compound; case; theory; remark; e²qQ/h for ⁶⁹Ga [MHz]; nuclear quadrupole coupling asymmetry η
monoclinic Ga2O3; (Be_Ga + Cl_O) complex, charge +1, spin 1/2, on the Ga site with 4 O at a mean 1.84 Å and the O site with 3 Ga at a mean 1.91 Å, about C1 symmetry, nucleus: Ga with 4 O at 1.82 to 1.94 Å, 1.94 Å from the atom with the most spin; HSE06; the sign means little, as η is near 1; 29.8; 0.97